DFT results

dielectric-dependent r²SCAN hybrid on r²SCAN geometries run on Si (silicon) (Fd3̄m), Mo on an interstitial site at the 90° Lomer dislocation, Burgers vector 1/2⟨110⟩, line along ⟨110⟩, glide plane (001), core structure: 5/7 ring, one defect per 15.4 Å of line (remark: the same calculation in r2SCAN missed its lab check; the crystal between the cell's cores is strongly sheared) finished: binding energy to the dislocation in charge state 0 (positive = attractive) = 0.75 eV
DFT-r2SCAN run on SiC (P63mc), interstitial H at the Si core of the basal 30° Shockley partial, 4H polytype, Burgers vector 1/3⟨1-100⟩, line along ⟨11-20⟩, glide plane (0001), core structure: glide set, with its core atoms paired along the line, one defect per 12.3 Å of line (remark: this method missed its lab check in Si) finished: binding energy to the dislocation in charge state +1 (positive = attractive) = 1.55 eV, binding energy to the dislocation in charge state 0 (positive = attractive) = 1.33 eV, binding energy to the dislocation in charge state -1 (positive = attractive) = 0.27 eV
DFT-PBEsol run on Mo (molybdenum) (Im3̄m), rhodium replacing molybdenum at the pure edge (1/2)⟨111⟩ dislocation, Burgers vector 1/2⟨111⟩, line along ⟨112⟩, glide plane (110), one defect per 7.7 Å of line (remark: the same calculation in r2SCAN missed its lab check in other metals) finished: defect–dislocation binding energy, positive for attraction = 1.09 eV
RPBE on PBEsol geometries run on W (Im-3m), W vacancy at the 1/2⟨111⟩ screw dislocation, Burgers vector 1/2⟨111⟩, line along ⟨111⟩, one defect per 8.2 Å of line (remark: the same calculation in r2SCAN missed its lab check) finished: defect–dislocation binding energy, positive for attraction = 0.87 eV
DFT-r2SCAN run on GaN (gallium nitride) (P6₃mc), substitutional O on the N site at a mixed-type threading dislocation with b = a + c, Burgers vector 1/3⟨11-23⟩, line along [0001], glide plane (1-100), lowest core structure found, one defect per 10.4 Å of line (remark: this method missed its lab check in Si; may not be converged with the cell's size) finished: binding energy to the dislocation in charge state +1 (positive = attractive) = 1.32 eV
DFT-r2SCAN run on GaAs (gallium arsenide) (F4̄3m), Ga on As's site at the Ga core of the 30° Shockley partial, Burgers vector 1/6⟨112⟩, line along ⟨110⟩, glide plane (111), core structure: glide set, with its core atoms paired along the line, one defect per 16.0 Å of line (remark: this method missed its lab check in Si) finished: segregation energy to the dislocation with EF at VBM + 0.18 eV, sign chosen so that positive means attraction = 1.00 eV, segregation energy to the dislocation with EF at VBM + 0.88 eV, sign chosen so that positive means attraction = 0.21 eV